HSE06-D3(BJ)//r²SCAN+rVV10 gives the reaction MeSO3H → O3SMe* + H* (by O-H scission, opening one of the surface's Si-O bonds; MeSO3H = methanesulfonic acid) on amorphous SiO2 surface bearing 4.1 OH groups per nm² (slab cell with a surface area of 1.45 nm²) (remark: not checked against measurements; one patch of a glass that a learned potential made; the slab has a lower form) a reaction energy from the separated reactants to the adsorbed products of -1.21 eV. r²SCAN gives an O atom (bonded to 1 In and 2 Ga; 3.48 Å from the defect) at an O vacancy (charge +2; the missing O was bonded to 3 In and 1 Zn; nearest metals Zn at 1.7 Å, In at 2.2 Å, In at 2.3 Å, Ga at 3.1 Å and Ga at 3.3 Å) in amorphous InGaZnO4 (a-InGaZnO4) (remark: such values missed their lab check; a learned potential made the glass; includes a lasting rearrangement of the glass) a ¹⁷O quadrupolar coupling constant C_Q of 5.03 MHz and an EFG asymmetry parameter η of 0.73. PBE0-D3(BJ) predicts that the gas-phase reaction TeBr2 + H2O → TeBr(OH) + HBr (remark: not checked against measurements; the saddle lies below the separated products; the barrier from the reactants' complex may be much higher) has a single-step enthalpy barrier at 298 K from separated reactants of 63.8 kJ/mol and a ΔS‡ (298 K, 1 bar), one step, relative to separated reactants of -146 J/(mol K). rev-vdW-DF2 predicts that isolated Hf adatom on an unsupported InSe monolayer (remark: the same atoms are lower as another defect; not checked against measurements) has a binding energy of the free neutral atom to the sheet (positive if bound) of 4.72 eV. r²SCAN+rVV10 gives a free-standing (001) film of 6 cation layers cut from tetragonal (P42/nmc) Hf0.5Zr0.5O2 (indexed on a 3.6 × 3.6 × 5.2 Å cell, Hf and Zr in alternate planes, with 1 × (O replaced by 2 Cl) on each face per 26 Å² cell) (remark: not checked against measurements; the film left that phase as it relaxed, and what it became depends on the search) a ⟨d(Cl–cation)⟩ for surface Cl bound to 1 cation of 2.39 Å, a mean q_Bader of surface Cl bound to 1 cation of -0.63 e, an average bond length of 2-fold coordinated surface Cl of 2.61 Å, an average Bader charge of surface Cl_2c of -0.66 e, an average bond length of 3-fold coordinated surface O of 2.12 Å and an average Bader charge of surface O_3c of -1.27 e. HSE06 (partly with r²SCAN force constants) + T-matrix and Boltzmann transport gives S on O's site in beta-Ga2O3 (space group C2/m) (threefold (two octahedral Ga neighbors) O site, neutral, averaged over directions) (remark: the same calculation in r2SCAN missed its lab check) a defect density threshold for 10% suppression of κph at T = 300 K of 1.6e+20 cm⁻³. rev-vdW-DF2 gives one Cl atom filling a single W vacancy 5.1 Å beneath the Si-terminated (112) facet of tetragonal-phase WSi2 (Cl shifts off the site during geometry optimization) (remark: this method missed its lab check on pure metals) a Cl-for-W substitutional energy with μ(Cl) = E(HCl, gas) − ½E(H2, gas) and μ(W) = E(solid W) per atom of 5.82 eV. r²SCAN predicts that interstitial Mg in HfSiO4 (space group I41/amd) has a nearest-neighbour distance dNN of Mg (neighbour: O), charge +2 of 1.90 Å and a nearest-neighbour distance dNN of Mg (neighbour: O), charge 0 of 1.87 Å.